We ran optB86b-vdW on Ti₄As₃ (space group #220) and found that its density is 6.21 g/cm^3, its energy relative to competing phases is 12 meV/atom and its electronic DOS g(EF) is 0.86 per eV per atom.

When Zn2AsI (space group I-42d) is calculated with r2SCAN meta-GGA, the density is 5.06 g/cm^3, the energy relative to competing phases is -3 meV/atom and the E_coh is 2.18 eV/atom.